DFT results

Compound; Space group; Case; Theory; Lowest zone-center optical phonon frequency (negative if imaginary) [cm-1]
tetragonal Ba2YAgO4; P4/mmm, No. 123; -; r2SCAN; -27.35
trigonal tin sesquisulfide; P-3m1, No. 164; fixed Sn2Se3 cell; rVV10; 36.83